{"formula": "Ga₃YN₄", "sg": "P-43m", "case": "in the unit cell of Ga₃InN₄", "xc": "GFN1-xTB (tight binding)", "compression modulus [GPa]": 45}
{"formula": "L12 Ti₃Au", "xc": "DFT (r2SCAN)", "compression modulus [GPa]": 144}
{"formula": "HgB₂CGe", "sg": "Pmn2₁", "xc": "PET-OMat-S (machine-learned potential)", "compression modulus [GPa]": 84}
{"formula": "Na2TaBiO6", "sg": "P4/mmm", "xc": "MACE-MPA-0 (machine-learned potential)", "compression modulus [GPa]": 137}
{"formula": "TiVW₂N₂", "sg": "C222₁", "xc": "PET-OMat-S (machine-learned potential)", "compression modulus [GPa]": 212}
{"formula": "ordered Zr₀.₅Ti₀.₅N", "sg": "P4/mmm", "xc": "PET-OMat-S (machine-learned potential)", "compression modulus [GPa]": 255}
{"formula": "SnNF", "sg": "F-43m", "xc": "DFT (r2SCAN)", "compression modulus [GPa]": 169}
{"formula": "ordered Ge₀.₇Si₀.₃", "sg": "R3m", "xc": "Tersoff (force field)", "compression modulus [GPa]": 82}
{"formula": "YGa₂", "sg": "P6/mmm", "xc": "PET-MAD-S 1.6 (machine-learned potential)", "compression modulus [GPa]": 75}
{"formula": "LiPd2Sn", "sg": "Fm-3m", "xc": "DFT (r2SCAN)", "compression modulus [GPa]": 117}
{"formula": "Ag", "sg": "Fm-3m", "xc": "DFT (r2SCAN)", "compression modulus [GPa]": 104, "lab value": "bulk modulus = 100 GPa (fcc, commercial purity)"}
{"formula": "ordered Mg₀.₅Cd₀.₅Ag", "sg": "Fm-3m", "xc": "MACE-MPA-0 (machine-learned potential)", "compression modulus [GPa]": 64}
{"formula": "InGa3S4", "sg": "P3m1", "xc": "PET-MAD-S 1.6+D3(BJ) (machine-learned potential)", "compression modulus [GPa]": 38}
{"formula": "CoNi₂Cu₂", "sg": "R-3m", "xc": "PET-OMat-S (machine-learned potential)", "compression modulus [GPa]": 173}
{"formula": "2H-InAs", "xc": "DFT (PBEsol)", "compression modulus [GPa]": 55, "lab value": "InAs (cubic, F-43m): bulk modulus = 58 GPa"}
{"formula": "ordered GaAs₀.₇₅Sb₀.₂₅", "sg": "Amm2", "xc": "DFT (PBEsol)", "compression modulus [GPa]": 64}
{"formula": "Ca₃AsCl₃", "sg": "Pm-3m", "xc": "PET-MAD-S 1.6 (machine-learned potential)", "compression modulus [GPa]": 39}
{"formula": "TlCaF3", "sg": "Pm-3m", "case": "on the lattice of CsCaF3", "xc": "DFT (PBEsol)", "compression modulus [GPa]": 46}
{"formula": "PbNbCSn", "sg": "P3m1", "xc": "PET-OMat-S (machine-learned potential)", "compression modulus [GPa]": 59}
{"formula": "HfSiO4", "sg": "Cmmm", "xc": "DFT (PBE)", "compression modulus [GPa]": 241}
{"formula": "L12 MgAg₃", "xc": "TPSS", "compression modulus [GPa]": 90}
{"formula": "Fe4SnSi3", "sg": "R3", "xc": "MACE-MPA-0 (machine-learned potential)", "compression modulus [GPa]": 152}
{"formula": "Ga₅P₂As₂Sb", "sg": "Imm2", "xc": "GFN1-xTB (tight binding)", "compression modulus [GPa]": 61}
{"formula": "Al4P3As", "sg": "Amm2", "xc": "GFN1-xTB (tight binding)", "compression modulus [GPa]": 70}